Calculated properties

With DFT (LDA), we obtain for a neutral Si-on-C antisite in Si7C in P-43m (32-atom cell) a density of states within about 0.4 eV of the Fermi energy of 0.059 states/eV per atom.
Calculations on bcc Mo(0 0 1) (15.8 Å film) with DFT-PBEsol yield a WF of 3.95 eV. Experiment gives it a work function of 4.53 eV (bcc, single crystal, (001) face).
With PET-OMat-S (machine-learned potential), we obtain for W$_3$Au in Fm$\bar{3}$m a formation energy from the elements of 0.53 eV/atom.
Calculations on a 2D sheet of ZrSSe in P3m1 (3 layers) with SCAN (remark: doubtful) yield an ionisation energy of 6.00 eV.
With PBE+rVV10L, we obtain for a sheet of 1T-HfSe2 in P-3m1 (2 layers) an EA of 5.07 eV.
With HSE03, we obtain for the (001) surface of YbTe in Fm-3m (9.3 Å film) (remark: 4f levels left out) a calculated bandgap of 2.18 eV. Experiment gives bulk YbTe (rock salt, Fm-3m) a band gap of 1.8 eV.
Calculations on MgSiN$_2$(11$\bar{2}$0) in R$\bar{3}$m (5.7 Å film) with DFT-PBEsol yield an EA of 2.49 eV.
Calculations on the (11-20) surface of AuInTe2 in P3m1 (4.6 Å film) with DFT (LDA) yield an EA of 3.92 eV.